{"compound": "PbGeC2", "space_group": "P-4m2", "method": "LDA", "elastic constant C13 [GPa]": 87.02, "elastic constant C33 [GPa]": 220.8, "elastic constant C44 [GPa]": 117.0, "Poisson's ratio (Hill average)": 0.212, "longitudinal speed of sound in a polycrystal [km/s]": 5.484, "transverse speed of sound in a polycrystal [km/s]": 3.317}